Calculations on B1 Cl2 H4 K1 Zn1 in P21/m with r2SCAN meta-GGA yield an electron effective mass of 0.65 electron masses.
Calculations on HgCrNpO6 in C2/c with r2SCAN meta-GGA yield an electron effective mass of 2.60 electron masses.